Computed values

We ran DFT-LDA on InAg$_{3}$Se$_{2}$ (indium silver selenide) (Pmmm, orthorhombic) (fixed InNa$_{3}$Se$_{2}$ cell) (remark: doubtful: the k-mesh, or the interpolation on it, may be too coarse) and found that its N(E) within ~0.2 eV of E$_{F}$ is 0.349 states/eV per atom.